DFT-HSE06 gives TiAuAl (F-43m) (constrained to the HfAuAl lattice) a calculated minimum direct energy gap of 1.160 eV.

DFT-PBEsol gives LiCaSb (P4/nmm) a calculated minimum direct energy gap of 0.765 eV.

HSEsol gives ordered Mg0.8Hg0.2Se0.4Te0.6 (Imm2) (constrained to the Mg4MnSe2Te3 lattice) a calculated minimum direct energy gap of 1.984 eV.

B1WC gives InGeI2Br (Cm) a calculated minimum direct energy gap of 2.227 eV.